First-principles data

## LaSbO4 in C2/c, (001) surface, 8.2 Å film
HISS results
ionization potential: 7.42 eV